DFT (r2SCAN) predicts that hexagonal CInMoTi [No. 186] has a N(E) within ~0.2 eV of E_F of 0.395 states/eV per atom.
DFT (PBEsol) predicts that tetragonal AlMnSn [No. 129] has a net spin moment of 0.6 Bohr magnetons per atom.